Calculated properties

Mo3Ag [Pm-3n] by r²SCAN -> cell volume per atom 15.8 Å3/atom
MgPbS2 [Pmc21] by r²SCAN -> cell volume per atom 27.9 Å3/atom
Ti4CrCN4 [I4mm] by SevenNet-l3i5 (machine-learned potential) -> cell volume per atom 9.6 Å3/atom
Y2Pt [Pnma], biaxially strained by -2% in the (100) plane by r²SCAN -> cell volume per atom 24.7 Å3/atom
YAl12 [Fm-3m] by PBEsol -> cell volume per atom 24.7 Å3/atom
La2NOCl [P3m1] by PBEsol -> cell volume per atom 20.3 Å3/atom
Cs2TaOBr5 [I4mm] by r²SCAN -> cell volume per atom 34.9 Å3/atom
Ga2STe2 [C2/m] by rev-vdW-DF2 -> cell volume per atom 30.4 Å3/atom